{"formula": "Mg5O6Zn", "sg": "P-3m1, no. 164", "xc": "revM11", "calculated smallest direct gap [eV]": 11.49}
{"formula": "ordered In0.5Al0.5N", "sg": "R-3m, no. 166", "case": "at 5 GPa", "experimental value": "In0.5Al0.5N (alloy, wurtzite, P63mc): optical gap = 2.56 eV (film, sputtered on sapphire, degenerate n-type 10^20-10^21 cm-3, Burstein-Moss shifted)", "xc": "PBEsol", "calculated smallest direct gap [eV]": 2.410}
{"formula": "ordered In0.75Ga0.25Se", "sg": "R3m, no. 160", "case": "(0001) plane strained biaxially by +3%", "xc": "HISS", "calculated smallest direct gap [eV]": 0.817}
{"formula": "O2Sn", "sg": "Ibam, no. 72", "experimental value": "O2Sn (P42/mnm): band gap = 3.6 eV (bulk)", "xc": "HSE06", "calculated smallest direct gap [eV]": 3.222}
{"formula": "AlHfLiPt", "sg": "F-43m, no. 216", "xc": "TASK", "calculated smallest direct gap [eV]": 2.546}
{"formula": "O3PtSr", "sg": "Cmcm, no. 63", "xc": "WC", "calculated smallest direct gap [eV]": 0.985}
{"formula": "ordered MoS0.5SeTe0.5", "sg": "R3m, no. 160", "case": "(0001) plane strained biaxially by +1.2%", "xc": "r²SCAN+D3(BJ)", "calculated smallest direct gap [eV]": 0.593}
{"formula": "NaPSr", "sg": "P-62m, no. 189", "case": "using the NaBaP cell parameters", "xc": "r2SCAN", "calculated smallest direct gap [eV]": 1.479}
{"formula": "AgAu2RbSe2", "sg": "C2/m, no. 12", "case": "using the CsAgAu2Se2 cell parameters", "xc": "HISS", "calculated smallest direct gap [eV]": 2.960}
{"formula": "Ca2F8Sn", "sg": "C2/m, no. 12", "case": "strained +2.25% in shear between [010] and [001]", "xc": "HSE06", "calculated smallest direct gap [eV]": 7.080}
{"formula": "BO3PSr3", "sg": "P63/mmc, no. 194", "xc": "r²SCANh", "calculated smallest direct gap [eV]": 3.233}
{"formula": "Al2AsBP2", "sg": "P3m1, no. 156", "case": "(0001) plane strained biaxially by +1%", "xc": "PBEsol", "calculated smallest direct gap [eV]": 1.118}